{"formula": "Ni1 S2 Te1", "sg": "R-3m", "case": "(11-20) surface, 3.4 Å film", "xc": "hybrid DFT (HSE06)", "calculated VBM–CBM gap [eV]": 0.00}